Calculated properties

When Sr2TiIrO6 [P4/mbm, no. 127] is calculated with MACE-MPA-0 (machine-learned potential), the mean atomic volume is 12.5 Å3/atom.
We ran revPBE on a sheet of GeBiSbTe4 (-0.5% biaxial strain in its plane) and found that its E_strained − E_unstrained is 0.438 meV/atom and its mean normal membrane stress (tension positive) is -0.503 N/m.
We ran SCAN on a two-dimensional crystal of MoSe2 (in the unit cell of MoS2) and found that its valence band maximum below the vacuum level is 5.37 eV.
When HfTi2VO8 [Cmmm, no. 65] is calculated with r2SCAN (remark: doubtful: it includes the strain energy of another functional's geometry), the E_form is -3.25 eV atom⁻¹.